First-principles data

InScY2N4 in #99; DFT-PBEsol; mean atomic volume: 13.2 A^3/atom